Calculated properties

Ca2La2InSnGe4 (space group P2/m) | MS2 (remark: doubtful: it includes the strain energy of another functional's geometry) | alloy formation enthalpy from the P4/m parent compounds La₄InSnGe₄ and Ca₄InSnGe₄ -16.47 meV atom⁻¹